Simulation summary

When Pb2HgBr6 (P-31m) is calculated with optB86b-vdW, the ρ is 5.99 g/cc.
We ran HSE on PdGeS (Pca21) and found that its calculated band gap is 0.5 eV.